compound, space group, functional, maximum local moment m_max [μB], Js [T], energy of the lowest non-ferromagnetic order relative to the ferromagnetic state [meV per magnetic atom]
FeAl2Br8, No. 12, r²SCAN+U+rVV10, 3.65, 0.00, -1